Calculated properties

Q: What does WC give for HfSi3O8 in C2 (-0.8% uniaxial strain along [001]) (remark: doubtful)?
A: The hole effective mass (harmonic mean over directions) is 2.774 mₑ.

Q: What does GGA-PBEsol give for Pb3Ti2SnO9 in P4mm?
A: The hole effective mass (harmonic mean over directions) is 0.574 mₑ.

Task: estimate the GLLB-SC result for KNaH2Te2 in Pm (+1.2% uniaxial strain along [010]).
Answer: hole effective mass (harmonic mean over directions) 0.833 mₑ

Task: estimate the LAK result for LaYAl2O6 in P4/mmm (remark: doubtful).
Answer: hole effective mass (harmonic mean over directions) 0.889 mₑ

Q: What does WC give for Pb2SSe in P4/nmm (-0.75% biaxial strain in the (001) plane) (remark: doubtful: the gap is so narrow that the bands may be inverted)?
A: The hole effective mass (harmonic mean over directions) is 0.106 mₑ.

Task: estimate the GGA-PBE result for PbZn5S6 in P3m1.
Answer: hole effective mass (harmonic mean over directions) 0.551 mₑ

Task: estimate the GLLB-SC result for Hf3Si3N8 in P-6.
Answer: hole effective mass (harmonic mean over directions) 4.120 mₑ

Q: What does LDA give for NaCl-type SrTe (+1.6% biaxial strain in the (001) plane, other dimensions held)?
A: The hole effective mass (harmonic mean over directions) is 0.318 mₑ, the strain-induced change in total energy is 5.486 meV per atom and the average in-plane stress (σxx + σyy)/2 (tensile > 0) is 1.542 GPa.

Q: What does GGA-PBE give for SnMgSSe in Pmm2 (on the lattice of PbMgSSe)?
A: The hole effective mass (harmonic mean over directions) is 0.528 mₑ.

Task: estimate the GGA-PBE result for ordered Zr0.75Hf0.25O2 in P-4m2 (-2% biaxial strain in the (001) plane).
Answer: hole effective mass (harmonic mean over directions) 1.139 mₑ

Q: What does rev-vdW-DF2 give for ordered Sn0.5Ge0.5O2 in Pnc2 (+3% biaxial strain in the (001) plane, other dimensions held)?
A: The hole effective mass (harmonic mean over directions) is 1.991 mₑ.

Task: estimate the GGA-PBE result for ordered Sn0.75Si0.25O2 in R-3.
Answer: hole effective mass (harmonic mean over directions) 2.328 mₑ, Hill-averaged shear modulus GH 103.0 GPa, VRH-averaged elastic modulus E 262.3 GPa, elastic modulus C11 361.1 GPa and elastic modulus C12 139.2 GPa

Task: estimate the GGA-PBE result for MgTe in P6_3mc.
Answer: hole effective mass (harmonic mean over directions) 0.456 mₑ

Q: What does LDA give for ZrCl4 in P2/c (at 3 GPa) (remark: doubtful)?
A: The hole effective mass (harmonic mean over directions) is 1.131 mₑ.

Task: estimate the optB88-vdW result for Si2GeO6 in C2 (-1% uniaxial strain along [010]) (remark: doubtful).
Answer: hole effective mass (harmonic mean over directions) 3.594 mₑ

Q: What does PBE+D3(BJ) give for 8H-SiC (+0.75% biaxial strain in the (0001) plane)?
A: The hole effective mass (harmonic mean over directions) is 0.625 mₑ.
Experimentally, unstrained SiC (6H, P63mc) has a hole mass of 1 m_e (single overall value).

Task: estimate the r2SCAN+rVV10 result for WMo3Te8 in Imm2 (+1% biaxial strain in the (010) plane).
Answer: hole effective mass (harmonic mean over directions) 1.252 mₑ

Q: What does GGA-PBE give for InGaScAlO6 in Cm (+2.4% biaxial strain in the (001) plane, other dimensions held)?
A: The hole effective mass (harmonic mean over directions) is 2.874 mₑ.

Task: estimate the r²SCAN result for CsKMgS2 in P-4m2 (remark: doubtful).
Answer: hole effective mass (harmonic mean over directions) 2.700 mₑ

Task: estimate the GFN1-xTB (tight binding) result for InB3N4 in Imm2 (remark: doubtful).
Answer: hole effective mass (harmonic mean over directions) 1.468 mₑ

Task: estimate the r²SCAN result for RbLiMgF4 in P4/mmm (remark: doubtful).
Answer: hole effective mass (harmonic mean over directions) 4.340 mₑ

Task: estimate the rev-vdW-DF2 result for Ge2As2Te5 in P-3m1.
Answer: hole effective mass (harmonic mean over directions) 0.078 mₑ

Q: What does GGA-PBEsol give for Ba2Zr2Ti3O12 in R-3 (+4.5% uniaxial strain along [11-20]) (remark: doubtful)?
A: The hole effective mass (harmonic mean over directions) is 1.922 mₑ.

Q: What does r²SCAN give for a two-dimensional crystal of Ga6TeSe2S3 (-1.6% uniaxial strain along a shortest lattice vector)?
A: The hole effective mass (harmonic mean over directions) is 0.266 mₑ, the strain-induced change in total energy is 1.975 meV per atom and the uniaxial stress (tension positive) is -1.250 N/m.

Task: estimate the GGA-PBE result for Ge3N4 in P31c (+2% uniaxial strain along [0001]) (remark: doubtful).
Answer: hole effective mass (harmonic mean over directions) 1.496 mₑ and strain-induced change in total energy 3.997 meV per atom

Task: estimate the GGA-PBE result for Cd2SSe in R3m.
Answer: hole effective mass (harmonic mean over directions) 0.203 mₑ

Q: What does GGA-PBEsol give for double perovskite MgLa2TiO6 (at 12 GPa)?
A: The hole effective mass (harmonic mean over directions) is 1.102 mₑ.

Q: What does PBE+U give for cubic PbHfO3 (remark: doubtful)?
A: The hole effective mass (harmonic mean over directions) is 1.642 mₑ.

Q: What does GGA-PBE give for Al3GaSb2As2 in Pmm2?
A: The hole effective mass (harmonic mean over directions) is 0.151 mₑ.

Q: What does GGA-PBE give for LaLuAl2O6 in I-42m (+3% biaxial strain in the (001) plane) (remark: doubtful)?
A: The hole effective mass (harmonic mean over directions) is 2.518 mₑ.

Q: What does LDA give for Sn2ZrTiO6 in Pmm2 (+3% uniaxial strain along [001], other dimensions held) (remark: doubtful)?
A: The hole effective mass (harmonic mean over directions) is 0.572 mₑ.

Q: What does SCAN give for AgAlSSe in Cc?
A: The hole effective mass (harmonic mean over directions) is 0.597 mₑ.